Computed values

| crystal | system | theory | remark | result |
|---|---|---|---|---|
| the aqueous cleavage of the Si-N bond of Si(NH2)3-NHSiH3 (a cluster model of silicon nitride) by HF2⁻ | 3 further explicit waters, etchant at 1 mol/L, associative path | ωB97M-V/SMD//B3LYP-D4 | this method missed its lab check | ΔG(separated reactants → reactant complex) at 25 °C 19.2 kJ mol⁻¹; G(TS1) − G(separated reactants) for Si–F formation at 25 °C 27.4 kJ mol⁻¹; ΔG for forming the first intermediate, an adduct, from the separate reactants at 25 °C -24.4 kJ mol⁻¹; relative free energy at 25 °C of the adduct formed as the second intermediate, with the sum of the isolated reactants set to zero 32.7 kJ mol⁻¹; ΔG‡ for H transfer via TS3 measured from the separated reactants at 25 °C 40.5 kJ mol⁻¹; relative free energy ΔG of the adduct INT3 at 25 °C with the separated reactants as reference 8.6 kJ mol⁻¹ |
| aqueous-phase hydrolysis of the In-N linkage by H₃O⁺ in the In(OH)F(H₂O)-NHIn(OH)₂(H₂O) cluster representing InN | hydrolysis reaction, 3 additional explicit waters, etchant concentration 1 mol/L | LC-ωPBE-D3(BJ)/SMD//B3LYP-D4 | this method missed its lab check; includes the metal's uptake of water; the metal may hold too few waters; forms with a further bridge, which can be much lower, were left out | ΔG(separated reactants → reactant complex) at 25 °C -58.8 kJ mol⁻¹; Gibbs energy of the transition state relative to the separated reactants (In-N breaks and 2 H transfers, 25 °C) 17.0 kJ/mol; relative Gibbs energy of the post-reaction complex (25 °C, separated reactants as zero) -53.8 kJ mol⁻¹ |
| HF-induced splitting of Si(CH₃)(NH₂)₂-NHSiH₃ (SiCN model cluster) at its Si–N bond under aqueous conditions | with 3 extra explicit water molecules and 1 M etchant, via an associative route | ωB97M-V/SMD//B3LYP-D4 | this method missed its lab check | ΔG(separated reactants → reactant complex) at 25 °C 0.0 kJ mol⁻¹; G(TS1) − G(separated reactants) for Si–O formation at 25 °C 23.8 kJ mol⁻¹; ΔG for forming the first intermediate, an adduct, from the separate reactants at 25 °C -2.3 kJ mol⁻¹; Gibbs free energy change from the isolated reactants to the second transition state (involving 2 H transfers) at 25 °C 14.5 kJ mol⁻¹; relative free energy at 25 °C of the adduct formed as the second intermediate, with the sum of the isolated reactants set to zero -0.6 kJ mol⁻¹; Gibbs free energy change at 25 °C from the separated reactants to the third transition state (2 H transfers) 3.2 kJ mol⁻¹ |
| rupture of the W–O bond of WO₂(OH)-OWO₂OH (a molecular model of WO₃) on attack by acetic acid in water | explicit solvation by 3 further H2O, 1 mol dm⁻³ etchant, mechanism in which the metal first coordinates the new ligand | ωB97M-V/SMD//B3LYP-D4 | this method missed its lab check; includes the metal's uptake of water; the metal may hold too few waters; forms with a further bridge, which can be much lower, were left out | ΔG(separated reactants → reactant complex) at 25 °C -33.5 kJ mol⁻¹; G(TS1) − G(separated reactants) for W–O formation at 25 °C 5.5 kJ mol⁻¹; ΔG for forming the first intermediate, with the bond unbroken and a new non-water ligand on the metal, from the separate reactants at 25 °C -26.5 kJ mol⁻¹; Gibbs free energy of the second transition state (H transfer) relative to the separated reactants at 25 °C -4.9 kJ mol⁻¹; second-intermediate free energy referenced to the free reactants (bond not yet broken, entering group other than water bonded to the metal, 25 °C) -7.0 kJ mol⁻¹; relative Gibbs energy of the post-reaction complex (25 °C, separated reactants as zero) 12.8 kJ mol⁻¹ |
| HF-aided reaction of Si(NH₂)₃-NH₂ (SiN cluster model) with liquid water to break the Si-N bond | with 3 extra explicit water molecules and 1 M etchant, via an associative route | DLPNO-CCSD(T)/CBS//B3LYP-D4 plus ωB97M-V/SMD solvation | this method missed its lab check | ΔG(separated reactants → reactant complex) at 25 °C 7.1 kJ mol⁻¹; G(TS1) − G(separated reactants) for Si–O formation at 25 °C 29.0 kJ mol⁻¹; ΔG for forming the first intermediate, an adduct, from the separate reactants at 25 °C -3.1 kJ mol⁻¹; relative free energy at 25 °C of the adduct formed as the second intermediate, with the sum of the isolated reactants set to zero 0.0 kJ mol⁻¹; Gibbs free energy change from the isolated reactants to the second transition state (involving 2 H transfers) at 25 °C 18.1 kJ mol⁻¹; relative free energy ΔG of the adduct INT3 at 25 °C with the separated reactants as reference -4.4 kJ mol⁻¹ |
| the aqueous oxidation of the Ge-H bond of Ge(SiH3)2F-H (a cluster model of SiGe) by HO2⁻ | 3 further explicit waters, etchant at 1 mol/L, multistep oxidation | LC-ωPBE-D3(BJ)/SMD//B3LYP-D4 | this method missed its lab check | ΔG(separated reactants → reactant complex) at 25 °C 10.5 kJ mol⁻¹; free energy of the adduct intermediate relative to the isolated reactants at 25 °C -15.0 kJ mol⁻¹; Gibbs energy of the second transition state relative to the separated reactants (Ge-O forms, H-O forms, Ge-H breaks, O-O breaks and H transfer, 25 °C) 124.1 kJ/mol; relative Gibbs energy of the post-reaction complex (25 °C, separated reactants as zero) -385.5 kJ mol⁻¹ |
| cleavage of the Si–H bond in Si(SiH₃)₃-H (Si cluster model) by aqueous OH⁻ | with 3 extra explicit water molecules and 1 M etchant, via an associative route | DLPNO-CCSD(T)/CBS//B3LYP-D4 plus ωB97M-V/SMD solvation | this method missed its lab check | ΔG(separated reactants → reactant complex) at 25 °C 37.1 kJ mol⁻¹; G(TS1) − G(separated reactants) for Si–O formation at 25 °C 59.1 kJ mol⁻¹; free energy of the adduct intermediate relative to the isolated reactants at 25 °C 43.5 kJ mol⁻¹; G_rel of the second TS (Si–H bond rupture with H transfer, 25 °C, zero at the isolated reactants) 88.3 kJ mol⁻¹; relative Gibbs energy of the post-reaction complex (25 °C, separated reactants as zero) -52.4 kJ mol⁻¹ |
| aqueous cleavage of the Si-Si bond of SiH2(OH)-SiH2CH3 (a cluster model of carbon-doped silicon) by F⁻ | with 3 extra explicit water molecules and 1 M etchant, via an associative route | LC-ωPBE-D3(BJ)/SMD//B3LYP-D4 | this method missed its lab check | ΔG(separated reactants → reactant complex) at 25 °C 24.7 kJ mol⁻¹; ΔG for forming the first intermediate, an adduct, from the separate reactants at 25 °C 42.4 kJ mol⁻¹; Gibbs free energy of TS2 (Si–Si bond cleavage) relative to the separated reactants at 25 °C 105.2 kJ mol⁻¹; ΔG of the second intermediate vs. separated reactants (bond broken, new group bound to the center, 25 °C) 98.4 kJ mol⁻¹; Gibbs free energy change at 25 °C from the separated reactants to the third transition state (2 H transfers) 97.9 kJ mol⁻¹; relative Gibbs energy of the post-reaction complex (25 °C, separated reactants as zero) -55.1 kJ mol⁻¹ |
| Si(NH₂)₃-NH₂ + 2 HF reaction in water (Si–N cleavage, silicon nitride cluster model) | 3 additional explicit water molecules, 1 M preassociated etchant, associative pathway | DLPNO-CCSD(T)/CBS//B3LYP-D4 plus ωB97M-V/SMD solvation | this method missed its lab check | ΔG(separated reactants → reactant complex) at 25 °C -12.2 kJ mol⁻¹; G(TS1) − G(separated reactants) for Si–F formation at 25 °C 3.2 kJ mol⁻¹; ΔG for forming the first intermediate, an adduct, from the separate reactants at 25 °C -50.1 kJ mol⁻¹; Gibbs free energy change from the isolated reactants to the second transition state (involving 2 H transfers) at 25 °C -42.3 kJ mol⁻¹; relative free energy at 25 °C of the adduct formed as the second intermediate, with the sum of the isolated reactants set to zero -89.8 kJ mol⁻¹; free energy of the third transition state (Si-N bond breaking) with respect to the isolated reactants at 25 °C -45.7 kJ mol⁻¹ |
| aqueous cleavage of the Ge-O bond of Ge(GeH3)3-OH (a cluster model of germanium) by H2O2 (keeping its O-O bond) | with 3 extra explicit water molecules and 1 M etchant, via an associative route | ωB97M-V/SMD//B3LYP-D4 | this method missed its lab check | ΔG(separated reactants → reactant complex) at 25 °C 19.3 kJ mol⁻¹; Gibbs activation energy ΔG‡ of TS1 measured from the separate reactants (2 H transfers with formation of the Ge-O bond, 25 °C) 104.5 kJ mol⁻¹; free energy of the adduct intermediate relative to the isolated reactants at 25 °C 102.1 kJ mol⁻¹; ΔG‡ of TS2 (Ge–O scission with 2 H transfers, 25 °C) measured from the separated reactants 103.0 kJ mol⁻¹; relative Gibbs energy of the post-reaction complex (25 °C, separated reactants as zero) 17.0 kJ mol⁻¹ |
| the aqueous cleavage of the Si-O bond of Si(OH)-O at a corner of the prism Si6O9, on the edge between its two triangles, whose other corners bear H (a cluster model of SiO2) by acid hydrolysis with H3O⁺ | 3 further explicit waters, etchant at 1 mol/L, associative path | PBE0-D3(BJ)/SMD//B3LYP-D4 | this method missed its lab check; probably too high, as the hydronium must stay beside the bond | ΔG(separated reactants → reactant complex) at 25 °C 28.4 kJ mol⁻¹; G(TS1) − G(separated reactants) for Si–O formation at 25 °C 79.6 kJ mol⁻¹; ΔG for forming the first intermediate, an adduct, from the separate reactants at 25 °C 78.0 kJ mol⁻¹; Gibbs free energy of the second transition state (H transfer) relative to the separated reactants at 25 °C 99.6 kJ mol⁻¹; relative free energy at 25 °C of the adduct formed as the second intermediate, with the sum of the isolated reactants set to zero 100.6 kJ mol⁻¹; relative Gibbs energy of the post-reaction complex (25 °C, separated reactants as zero) 36.6 kJ mol⁻¹ |
| aqueous cleavage of the Si-N bond of Si(NH2)3-NH2 (a cluster model of silicon nitride) by water (helped by acetic acid) | with 3 extra explicit water molecules and 1 M etchant, via an associative route | ωB97M-V/C-PCM//B3LYP-D4 | this method missed its lab check | ΔG(separated reactants → reactant complex) at 25 °C 21.7 kJ mol⁻¹; G(TS1) − G(separated reactants) for Si–O formation at 25 °C 36.6 kJ mol⁻¹; ΔG for forming the first intermediate, an adduct, from the separate reactants at 25 °C 12.8 kJ mol⁻¹; relative free energy at 25 °C of the adduct formed as the second intermediate, with the sum of the isolated reactants set to zero 1.2 kJ mol⁻¹; relative free energy ΔG of the adduct INT3 at 25 °C with the separated reactants as reference -4.2 kJ mol⁻¹; ΔG‡ for H transfer via TS3 measured from the separated reactants at 25 °C 5.1 kJ mol⁻¹ |
| the aqueous cleavage of the Si-O bond of Si(OSiH3)2F-OSiH3 (a cluster model of SiO2) by H2O2 (keeping its O-O bond) | 3 further explicit waters, etchant at 1 mol/L, associative path | r2SCAN-D4/SMD//B3LYP-D4 | this method missed its lab check | ΔG(separated reactants → reactant complex) at 25 °C 29.7 kJ mol⁻¹; ΔG for forming the first intermediate, an adduct, from the separate reactants at 25 °C 48.4 kJ mol⁻¹; Gibbs free energy of the second transition state (H transfer) relative to the separated reactants at 25 °C 65.1 kJ mol⁻¹; relative free energy at 25 °C of the adduct formed as the second intermediate, with the sum of the isolated reactants set to zero 67.8 kJ mol⁻¹; free energy of the third transition state (Si-O bond breaking) with respect to the isolated reactants at 25 °C 76.7 kJ mol⁻¹; relative Gibbs energy of the post-reaction complex (25 °C, separated reactants as zero) 53.9 kJ mol⁻¹ |
| the aqueous cleavage of the Si-H bond of SiH(SiH3)2-H (a cluster model of silicon) by water (helped by F⁻) | 3 further explicit waters, etchant at 1 mol/L, associative path | PBE0-D3(BJ)/SMD//B3LYP-D4 | this method missed its lab check | ΔG(separated reactants → reactant complex) at 25 °C 32.8 kJ mol⁻¹; Gibbs activation energy ΔG‡ of TS1 measured from the separate reactants (2 H transfers with formation of the Si-O bond, 25 °C) 94.1 kJ mol⁻¹; free energy of the adduct intermediate relative to the isolated reactants at 25 °C 95.2 kJ mol⁻¹; ΔG‡ of TS2 measured from the separated reactants at 25 °C (Si–H scission and 2 H transfers) 103.5 kJ mol⁻¹; relative Gibbs energy of the post-reaction complex (25 °C, separated reactants as zero) -17.2 kJ mol⁻¹ |
| Si–O bond breaking mediated by two HF in the SiO₂ model compound Si(OH)F₂-OSiH₃ in water | 3 additional explicit water molecules, 1 M preassociated etchant, associative pathway | r2SCAN-D4/SMD//B3LYP-D4 | this method missed its lab check | ΔG(separated reactants → reactant complex) at 25 °C 21.1 kJ mol⁻¹; G(TS1) − G(separated reactants) for Si–F formation at 25 °C 30.4 kJ mol⁻¹; ΔG for forming the first intermediate, an adduct, from the separate reactants at 25 °C 8.8 kJ mol⁻¹; Gibbs free energy change from the isolated reactants to the second transition state (involving 2 H transfers) at 25 °C 22.4 kJ mol⁻¹; relative free energy at 25 °C of the adduct formed as the second intermediate, with the sum of the isolated reactants set to zero 26.3 kJ mol⁻¹; Gibbs energy of the fourth transition state relative to the separated reactants (Si-F forms and H transfer, 25 °C) 23.6 kJ/mol |
| HF₂⁻-induced Si–Si cleavage of Si(SiH₃)(OH)F-SiH₃ in water (cluster model for Si) | with 3 extra explicit water molecules and 1 M etchant, via an associative route | r2SCAN-D4/SMD//B3LYP-D4 | this method missed its lab check | ΔG(separated reactants → reactant complex) at 25 °C 12.4 kJ mol⁻¹; relative Gibbs energy of TS1 (Si-F bond forming and H transfer, 25 °C, separated reactants taken as zero) 17.1 kJ mol⁻¹; ΔG for forming the first intermediate, an adduct, from the separate reactants at 25 °C 3.3 kJ mol⁻¹; Gibbs free energy of TS2 (Si–Si bond cleavage) relative to the separated reactants at 25 °C 48.0 kJ mol⁻¹; ΔG of the second intermediate vs. separated reactants (bond broken, new group bound to the center, 25 °C) 35.8 kJ mol⁻¹; Gibbs free energy change at 25 °C from the separated reactants to the third transition state (2 H transfers) 32.1 kJ mol⁻¹ |
| H₃O⁺-assisted cleavage of the Y–O bond by HF in water for the YCl₂(H₂O)-OY(OH)₂(H₂O) cluster model of Y₂O₃ | reactants plus 3 explicit H2O, preformed etchant complex conc. 1 M, incoming group attaches to the metal first | ωB97M-V/SMD//B3LYP-D4 | this method missed its lab check; includes the metal's uptake of water; the metal may hold too few waters; forms with a further bridge, which can be much lower, were left out | ΔG(separated reactants → reactant complex) at 25 °C -200.3 kJ mol⁻¹; G(TS1) − G(separated reactants) for Y–F formation at 25 °C -183.7 kJ mol⁻¹; ΔG(INT) relative to isolated reactants (bond unbroken, new metal-bound group other than H₂O, T = 25 °C) -232.2 kJ mol⁻¹; G_rel(TS2) at 25 °C (Y–O bond rupture, isolated reactants = 0) -171.2 kJ mol⁻¹; relative Gibbs energy of the post-reaction complex (25 °C, separated reactants as zero) -181.0 kJ mol⁻¹ |
| the aqueous cleavage of the Si-H bond of Si(OH)3-H by HF2⁻ | 3 further explicit waters, etchant at 1 mol/L, associative path | DLPNO-CCSD(T)/CBS//B3LYP-D4 plus ωB97M-V/SMD solvation | this method missed its lab check | ΔG(separated reactants → reactant complex) at 25 °C 7.2 kJ mol⁻¹; relative Gibbs energy of TS1 (Si-F bond forming and H transfer, 25 °C, separated reactants taken as zero) 47.1 kJ mol⁻¹; free energy of the adduct intermediate relative to the isolated reactants at 25 °C 24.3 kJ mol⁻¹; G_rel of the second TS (Si–H bond rupture with H transfer, 25 °C, zero at the isolated reactants) 61.1 kJ mol⁻¹; relative Gibbs energy of the post-reaction complex (25 °C, separated reactants as zero) -90.8 kJ mol⁻¹ |
| aqueous reaction of H₂O₂ with Ge(GeH₃)₂F-GeH₃ (a model cluster for germanium) that oxidizes the Ge–Ge bond | 3 more waters included explicitly, 1 mol dm⁻³ etchant, oxidation proceeds stepwise | r2SCAN-D4/SMD//B3LYP-D4 | this method missed its lab check | ΔG(separated reactants → reactant complex) at 25 °C 24.7 kJ mol⁻¹; free energy of the adduct intermediate relative to the isolated reactants at 25 °C 60.6 kJ mol⁻¹; TS2 free energy at 25 °C referenced to infinitely separated reactants (Ge-O bond making, Ge-Ge and O-O bond breaking) 88.5 kJ mol⁻¹; relative Gibbs energy of the post-reaction complex (25 °C, separated reactants as zero) -343.2 kJ mol⁻¹ |
| the aqueous cleavage of the Ge-Si bond of Ge(OH)2F-SiH3 (a cluster model of SiGe) by OH⁻ | 3 further explicit waters, etchant at 1 mol/L, associative path | ωB97M-V/C-PCM//B3LYP-D4 | this method missed its lab check | ΔG(separated reactants → reactant complex) at 25 °C -9.4 kJ mol⁻¹; relative Gibbs energy of TS1 (Ge-O bond forming and H transfer, 25 °C, separated reactants taken as zero) 3.2 kJ mol⁻¹; free energy of the adduct intermediate relative to the isolated reactants at 25 °C -33.8 kJ mol⁻¹; ΔG‡ of the second TS (Ge–Si scission with H transfer, 25 °C) measured from the separated reactants 76.2 kJ mol⁻¹; relative Gibbs energy of the post-reaction complex (25 °C, separated reactants as zero) -68.3 kJ mol⁻¹ |
| cleavage of the Si–H bond in Si(SiH₃)F₂-H (Si cluster model) by aqueous OH⁻ | with 3 extra explicit water molecules and 1 M etchant, via an associative route | r2SCAN-D4/SMD//B3LYP-D4 | this method missed its lab check | ΔG(separated reactants → reactant complex) at 25 °C 32.3 kJ mol⁻¹; free energy of the adduct intermediate relative to the isolated reactants at 25 °C -53.0 kJ mol⁻¹; ΔG‡ of TS2 measured from the separated reactants at 25 °C (Si–H scission and 3 H transfers) -2.8 kJ mol⁻¹; relative Gibbs energy of the post-reaction complex (25 °C, separated reactants as zero) -144.7 kJ mol⁻¹ |
| Ge–Ge bond rupture on HF₂⁻ attack in aqueous medium (germanium represented by the cluster GeH(GeH₃)(OH)–GeH₃) | 3 more waters included explicitly, 1 mol dm⁻³ etchant, proceeds directly with no adduct | ωB97M-V/C-PCM//B3LYP-D4 | this method missed its lab check | ΔG(separated reactants → reactant complex) at 25 °C 25.8 kJ mol⁻¹; Gibbs free energy of the first transition state (Ge-F bond formation and Ge-Ge bond cleavage) relative to the separated reactants at 25 °C 114.6 kJ mol⁻¹; Gibbs free energy of the intermediate (bond cleaved, new group on the central atom) relative to the separated reactants at 25 °C 110.5 kJ mol⁻¹; Gibbs free energy change from the isolated reactants to the second transition state (involving 2 H transfers) at 25 °C 121.1 kJ mol⁻¹; relative Gibbs energy of the post-reaction complex (25 °C, separated reactants as zero) 6.0 kJ mol⁻¹ |
| aqueous cleavage of the Si-H bond of Si(OSiH3)3-H (a cluster model of silicon's native oxide) by water (helped by H3PO4) | with 3 extra explicit water molecules and 1 M etchant, via an associative route | ωB97M-V/C-PCM//B3LYP-D4 | this method missed its lab check | ΔG(separated reactants → reactant complex) at 25 °C 34.2 kJ mol⁻¹; free energy of the adduct intermediate relative to the isolated reactants at 25 °C 92.3 kJ mol⁻¹; ΔG‡ of TS2 measured from the separated reactants at 25 °C (Si–H scission and 2 H transfers) 112.8 kJ mol⁻¹; relative Gibbs energy of the post-reaction complex (25 °C, separated reactants as zero) -58.6 kJ mol⁻¹ |
| bond-breaking attack of water aided by F⁻ on the Si–Si bond of the Si model cluster SiH(SiH₃)₂-SiH₃ in aqueous solution | with 3 extra explicit water molecules and 1 M etchant, via an associative route | LC-ωPBE-D3(BJ)/SMD//B3LYP-D4 | this method missed its lab check | ΔG(separated reactants → reactant complex) at 25 °C 30.1 kJ mol⁻¹; Gibbs activation energy ΔG‡ of TS1 measured from the separate reactants (2 H transfers with formation of the Si-O bond, 25 °C) 115.2 kJ mol⁻¹; ΔG for forming the first intermediate, an adduct, from the separate reactants at 25 °C 107.7 kJ mol⁻¹; Gibbs free energy of TS2 (Si–Si bond cleavage) relative to the separated reactants at 25 °C 139.2 kJ mol⁻¹; ΔG of the second intermediate vs. separated reactants (bond broken, new group bound to the center, 25 °C) 127.1 kJ mol⁻¹; Gibbs free energy change at 25 °C from the separated reactants to the third transition state (3 H transfers) 124.7 kJ mol⁻¹ |
| the aqueous cleavage of the Si-O bond of Si(OH)2-O in the ring Si(OH)2O(SiH2O)4 (a cluster model of SiO2) by F⁻ | 3 further explicit waters, etchant at 1 mol/L, associative path | PBE0-D3(BJ)/SMD//B3LYP-D4 | this method missed its lab check | ΔG(separated reactants → reactant complex) at 25 °C 6.9 kJ mol⁻¹; G(TS1) − G(separated reactants) for Si–F formation at 25 °C 29.6 kJ mol⁻¹; free energy of the adduct intermediate relative to the isolated reactants at 25 °C 20.7 kJ mol⁻¹; G_rel(TS2) at 25 °C (Si–O bond rupture, isolated reactants = 0) 57.8 kJ mol⁻¹; relative Gibbs energy of the post-reaction complex (25 °C, separated reactants as zero) 21.8 kJ mol⁻¹ |
| aqueous cleavage of the Si-O bond of SiF2-O in the ring SiF2O(SiH2O)2 (a cluster model of strained SiO2) by water (helped by H3PO4) | with 3 extra explicit water molecules and 1 M etchant, via an associative route | ωB97M-V/C-PCM//B3LYP-D4 | this method missed its lab check | ΔG(separated reactants → reactant complex) at 25 °C 24.3 kJ mol⁻¹; G(TS1) − G(separated reactants) for Si–O formation at 25 °C 52.3 kJ mol⁻¹; ΔG for forming the first intermediate, an adduct, from the separate reactants at 25 °C 42.3 kJ mol⁻¹; relative free energy at 25 °C of the adduct formed as the second intermediate, with the sum of the isolated reactants set to zero 49.7 kJ mol⁻¹; relative Gibbs energy of the post-reaction complex (25 °C, separated reactants as zero) 11.8 kJ mol⁻¹ |
| H₃PO₄-induced splitting of Ga(OH)₂(H₂O)-NH₂ (GaN model cluster) at its Ga–N bond under aqueous conditions | explicit solvation by 3 further H2O, 1 mol dm⁻³ etchant, mechanism in which the metal first coordinates the new ligand | ωB97M-V/SMD//B3LYP-D4 | this method missed its lab check; includes the metal's uptake of water; the metal may hold too few waters | ΔG(separated reactants → reactant complex) at 25 °C 1.5 kJ mol⁻¹; Gibbs activation energy ΔG‡ of TS1 measured from the separate reactants (2 H transfers with formation of the Ga-O bond, 25 °C) 21.8 kJ mol⁻¹; ΔG(INT) relative to isolated reactants (bond unbroken, new metal-bound group other than H₂O, T = 25 °C) -25.0 kJ mol⁻¹; G_rel(TS2) at 25 °C (Ga–N bond rupture, isolated reactants = 0) 25.3 kJ mol⁻¹; relative Gibbs energy of the post-reaction complex (25 °C, separated reactants as zero) -27.1 kJ mol⁻¹ |
| the aqueous oxidation of the Ge-Ge bond of GeH(GeH3)(OH)-GeH3 (a cluster model of germanium) by H2O2 | 3 further explicit waters, etchant at 1 mol/L, multistep oxidation | PBE0-D3(BJ)/SMD//B3LYP-D4 | this method missed its lab check | ΔG(separated reactants → reactant complex) at 25 °C 17.8 kJ mol⁻¹; Gibbs activation energy ΔG‡ of TS1 measured from the separate reactants (2 H transfers with formation of the Ge-O bond, 25 °C) 103.5 kJ mol⁻¹; free energy of the adduct intermediate relative to the isolated reactants at 25 °C 94.2 kJ mol⁻¹; TS2 free energy at 25 °C referenced to infinitely separated reactants (Ge-O bond making, Ge-Ge and O-O bond breaking) 140.6 kJ mol⁻¹; relative Gibbs energy of the post-reaction complex (25 °C, separated reactants as zero) -343.5 kJ mol⁻¹ |
| aqueous cleavage of the Ga-O bond of Ga(OH)2(H2O)-OZn(OH)(H2O)2 (a cluster model of an oxide of In, Ga, Zn or Sn, such as IGZO or ITO) by H2O2 (keeping its O-O bond) | explicit solvation by 3 further H2O, 1 mol dm⁻³ etchant, mechanism in which the metal first coordinates the new ligand | LC-ωPBE-D3(BJ)/SMD//B3LYP-D4 | this method missed its lab check; includes the metal's uptake of water; the metal may hold too few waters; forms with a further bridge, which can be much lower, were left out | ΔG(separated reactants → reactant complex) at 25 °C -0.5 kJ mol⁻¹; relative Gibbs energy of TS1 (Ga-O bond forming and H transfer, 25 °C, separated reactants taken as zero) 38.9 kJ mol⁻¹; ΔG(INT) relative to isolated reactants (bond unbroken, new metal-bound group other than H₂O, T = 25 °C) 10.5 kJ mol⁻¹; G_rel(TS2) at 25 °C (Ga–O bond rupture, isolated reactants = 0) 49.6 kJ mol⁻¹; relative Gibbs energy of the post-reaction complex (25 °C, separated reactants as zero) 8.6 kJ mol⁻¹ |
| attack of HF in water that splits the Al–N bond of [Al(OH)₃–NH₂]⁻ (an anionic cluster modeling AlN in an alkaline environment) | explicit solvation by 3 further H2O, 1 mol dm⁻³ etchant, mechanism in which the metal first coordinates the new ligand | ωB97M-V/SMD//B3LYP-D4 | this method missed its lab check; includes the metal's uptake of water; the metal may hold too few waters | ΔG(separated reactants → reactant complex) at 25 °C -63.1 kJ mol⁻¹; G(TS1) − G(separated reactants) for Al–F formation at 25 °C -59.6 kJ mol⁻¹; ΔG(INT) relative to isolated reactants (bond unbroken, new metal-bound group other than H₂O, T = 25 °C) -106.0 kJ mol⁻¹; G_rel(TS2) at 25 °C (Al–N bond rupture, isolated reactants = 0) -94.5 kJ mol⁻¹; relative Gibbs energy of the post-reaction complex (25 °C, separated reactants as zero) -103.3 kJ mol⁻¹ |
| the aqueous cleavage of the Si-Si bond of SiH2-SiH2 in the ring SiH2(SiH2)3 (a cluster model of amorphous silicon) by HF2⁻ | 3 further explicit waters, etchant at 1 mol/L, associative path | r2SCAN-D4/SMD//B3LYP-D4 | this method missed its lab check | ΔG(separated reactants → reactant complex) at 25 °C 22.6 kJ mol⁻¹; G(TS1) − G(separated reactants) for Si–F formation at 25 °C 52.9 kJ mol⁻¹; ΔG for forming the first intermediate, an adduct, from the separate reactants at 25 °C 44.3 kJ mol⁻¹; Gibbs free energy of TS2 (Si–Si bond cleavage) relative to the separated reactants at 25 °C 58.2 kJ mol⁻¹; ΔG of the second intermediate vs. separated reactants (bond broken, new group bound to the center, 25 °C) 39.6 kJ mol⁻¹; relative Gibbs energy of the post-reaction complex (25 °C, separated reactants as zero) -104.6 kJ mol⁻¹ |
| B(OH)₂–OB(OH)₂ + H2O (aqueous B–O cleavage assisted by H₃PO₄, B₂O₃ cluster model) | with 3 extra explicit water molecules and 1 M etchant, via an associative route | ωB97M-V/C-PCM//B3LYP-D4 | this method missed its lab check | ΔG(separated reactants → reactant complex) at 25 °C 18.5 kJ mol⁻¹; G(TS1) − G(separated reactants) for B–O formation at 25 °C 41.7 kJ mol⁻¹; free energy of the adduct intermediate relative to the isolated reactants at 25 °C 33.8 kJ mol⁻¹; ΔG‡ of TS2 (B–O scission with 2 H transfers, 25 °C) measured from the separated reactants 39.9 kJ mol⁻¹; relative Gibbs energy of the post-reaction complex (25 °C, separated reactants as zero) 8.1 kJ mol⁻¹ |